Computed values

## PdLi2H4 [I4/mmm, tetragonal]
SevenNet-l3i5 (machine-learned potential) results
remark: without LO-TO splitting
top optical phonon: 1917 cm⁻¹

## InCu [P6_3/mmc, hexagonal], uniaxial [1-100] strain of +3%
LDA results
remark: doubtful: the k-mesh, or the interpolation on it, may be too coarse; without LO-TO splitting
top optical phonon: 266 cm⁻¹